Task: estimate the AMSET in r2SCAN result for AgAlO2 (space group P63/mmc) (temperature: 300, carriers: electrons, doping: 19).
Answer: μ$_{e}$ (AMSET, 300 K) 78 cm²/Vs, n-type Seebeck coefficient S (10¹⁹ cm⁻³, 300 K, AMSET) -216 μV K⁻¹ and AMSET power factor at 300 K and optimal electron doping 4.8 μW/(cm K²)

Q: What does r2SCAN+DMFT at 600 K with a fixed double counting give for Mn$_{4}$FeGe$_{3}$ (space group P$\bar{3}$1m, trigonal)?
A: The light transmittance τ$_{v}$ (metal film, thickness 10 nm, DMFT) is 28 %, the energy gap of the paramagnetic phase in the DMFT optical-response calculation is 0.0 eV, the optical spectral weight ratio SW_DMFT/SW_band (0.5 eV cutoff) is 90 %, the absorption coefficient at a wavelength of 5000 nm from dynamical mean-field theory is 22.1 per μm, the reflectance at a wavelength of 5000 nm from dynamical mean-field theory is 80 % and the solar-weighted absorptance of a smooth, flat surface from dynamical mean-field theory is 48.3 %.

Q: What does DFT (PBEsol) give for ScHfSn (space group P63/mmc)?
A: The net magnetization is 0.00 Bohr magnetons per atom.

Task: estimate the r2SCAN+rVV10 result for ordered Ga$_{0.5}$Al$_{1.5}$O$_{3}$ (space group P$\bar{1}$, triclinic).
Answer: mass per unit volume 4.29 g cm⁻³, decomposition energy (negative if stable) 18 meV per atom and cohesive energy 6.18 eV/atom

Q: What does Boltzmann equation in r2SCAN give for BiSbO$_{5}$ (space group P2$_{1}$2$_{1}$2$_{1}$, orthorhombic)?
A: The wave-like tunneling fraction of the lattice thermal conductivity at 300 K from the Boltzmann transport equation with r2SCAN is 10.64 %, the r2SCAN Boltzmann-transport lattice thermal conductivity anisotropy (highest/lowest direction) at 300 K is 1.23, the lattice thermal conductivity along the least conductive direction at 300 K (BTE, r2SCAN) is 2.10 W/(m K), the mean phonon Γ/ω at 300 K (r2SCAN BTE) is 2.29 % and the directionally averaged lattice contribution to the thermal conductivity at 300 K (DFT, r2SCAN) is 2.3 W/(m K).

Q: What does r2SCAN meta-GGA give for Li$_{2}$Ti$_{12}$O$_{25}$(001) surface (space group P1, triclinic)?
A: The surface energy σ is 0.69 J/m².

Task: estimate the r2SCAN meta-GGA result for ordered Hf$_{0.75}$Zr$_{0.25}$(11$\bar{2}$1) surface (space group P6$_{3}$/mmc, hexagonal).
Answer: surface energy σ 2.10 J/m²

Q: What does anisotropic Eliashberg theory in r2SCAN give for Nb$_{8}$Fe (space group Fmmm, orthorhombic)?
A: The r2SCAN superconducting critical temperature from the anisotropic Eliashberg equations with any spin–orbit coupling (SOC) correction applied is 5.1 K.

Q: What does r2SCAN meta-GGA give for CoNi (space group R$\bar{3}$m, rhombohedral)?
A: The ΔE$_{f}$ is 0.02 eV/atom.

Q: What does r2SCAN+rVV10 give for LiCuAl$_{2}$Te$_{4}$ (space group I$\bar{4}$, tetragonal)?
A: The cell volume per atom is 28.1 Å³/atom.

Q: What does PET-OMAD, anharmonic (SCPH), on a structure that the potential relaxed and DFT didn't give for chalcopyrite AgAlSe2 (space group I-42d) (temperature: 300)?
A: The anharmonicity measure σ^A at 300 K without zero-point motion (SCPH, machine-learned potential) is 0.28.

Q: What does r2SCAN meta-GGA give for Na4GeO4 (space group P-1)?
A: The ΔE$_{f}$ is -1.87 eV/atom.

Task: estimate the r2SCAN meta-GGA result for perovskite LuGaO$_{3}$ (space group Pnma, orthorhombic) (temperature: 300).
Answer: LTC in the direction of easiest heat flow at 300 K from the phonon Boltzmann equation at the r2SCAN level 6.62 W/(m K), mean κ$_{lat}$ at 300 K with no phonon–isotope scattering (r2SCAN phonon BTE) 6.32 W/(m K), relative weight of four-phonon processes in the scattering of heat-conducting phonons at 300 K (r2SCAN Boltzmann transport) 8.6 %, phonon MFP at 50% of cumulative κ$_{L}$ at 300 K from the Boltzmann transport equation with r2SCAN 46.3 nm, κ$_{L}$ along a at 300 K (BTE, r2SCAN) 6.23 W/(m K) and b-axis κ$_{l}$ at T = 300 K obtained by solving the BTE with the r²SCAN functional 6.01 W/(m K)

Task: estimate the r2SCAN meta-GGA result for Li$_{2}$Ca$_{6}$Zn(001) surface (space group Fmmm, orthorhombic).
Answer: work function Φ 3.01 eV

Task: estimate the Boltzmann equation in r2SCAN, with K's mass set to 85.5 result for K$_{2}$HgSnSe$_{4}$ (space group I$\bar{4}$2m, tetragonal) (temperature: 300, mass of: K, mass: 85.5).
Answer: relative coherence contribution to the lattice thermal conductivity at 300 K (BTE, r2SCAN, one element's mass changed) 16.23 %, r2SCAN BTE 4ph share of heat-carrying phonon scattering at T = 300 K with mass substitution on one element 19.4 %, phonon MFP at 50% κ$_{L}$ accumulation at 300 K from the r2SCAN BTE with the atomic mass of one element modified 9.1 nm, a-axis lattice thermal conductivity κ$_{lat}$ at 300 K with mass substitution on one element (r2SCAN, phonon BTE) 0.42 W/(m K), b-axis lattice thermal conductivity at 300 K (BTE, r2SCAN) with the atomic mass of one element changed 0.42 W/(m K) and lattice thermal conductivity along the c axis at 300 K (BTE, r2SCAN, one element's mass modified) 0.97 W/(m K)

Q: What does r2SCAN meta-GGA give for NaCa$_{3}$IrO$_{6}$(10$\bar{1}$1) surface (space group R$\bar{3}$c, rhombohedral) (remark: may be polar)?
A: The surface energy σ is 1.23 J/m².

Q: What does r2SCAN+rVV10 give for Pb$_{2}$SnO$_{4}$(110) surface (space group P4$_{2}$/mbc, tetragonal)?
A: The surface energy σ is 0.50 J/m².

Q: What does r2SCAN+rVV10 give for TiSe2 (space group P-6m2)?
A: The net magnetization is 0.00 Bohr magnetons per atom.

Q: What does DFT (PBEsol) give for Ti$_{2}$AlC MAX phase (space group P6$_{3}$/mmc, hexagonal)?
A: The phonon-limited resistivity along the most conductive direction at 300 K is 8.38 μΩ·cm, the ratio of the largest to the smallest principal resistivity is 4.10, the phonon contribution to the electrical resistivity at 77 K (Ziman formula) is 0.67 μΩ·cm, the temperature coefficient of the phonon-limited resistivity at 300 K is 0.448 % per K, the τ$_{Drude}$(300 K) is 30.1 fs and the unscreened plasma energy ħω_p calculated with the PBEsol functional is 3.81 eV.

Task: estimate the HSE06 hybrid DFT result for HgBe2Se3 (space group Cc).
Answer: computed smallest valence-to-conduction band separation at the same k-point 2.57 eV, mass per unit volume 6.18 g cm⁻³ and decomposition energy (negative if stable) 50 meV per atom

Q: What does HSE06, with r2SCAN's spin-orbit correction give for Ca$_{3}$CdO$_{4}$ (space group Imm2, orthorhombic)?
A: The computed photodiode E$_{g}$ is 3.39 eV.

Q: What does r2SCAN meta-GGA give for ScVO$_{4}$(011) surface (space group Cmcm, orthorhombic)?
A: The surface energy σ is 0.79 J/m².

Q: What does HSE06 hybrid DFT give for LiBC$_{4}$N$_{4}$ (space group P$\bar{4}$3m, cubic)?
A: The net magnetization is 0.00 Bohr magnetons per atom.

Task: estimate the r2SCAN meta-GGA result for MgPd$_{7}$Au$_{4}$ (space group P$\bar{1}$, triclinic).
Answer: ΔE$_{f}$ -0.24 eV/atom